Computed values

We ran LDA on Hg2SSe [P-4m2] and found that its energy of mixing from HgSe and HgS in the F-43m structure is 4.891 meV/atom.